Q: What does r2SCAN give for PbSn3 (#115)?
A: The shear modulus is 20 GPa and the Young's modulus is 52 GPa.